Calculated properties

## B at an Zr site in a-Zr41Si11N48, sample mean, one value per site
PBEsol on r2SCAN geometries results
remark: not checked against measurements; a learned potential made the glass; some hops don't start from their lowest state; sites were chosen for an easy hop of the host's atom
jump barrier into an adjacent zirconium vacancy: 1.26 eV

## B at an Zr site in a-ZrB2, sample mean, one value per site
RPBE on r2SCAN geometries results
remark: not checked against measurements; a learned potential made the glass; some hops don't start from their lowest state; sites were chosen for an easy hop of the host's atom
jump barrier into an adjacent zirconium vacancy: 0.72 eV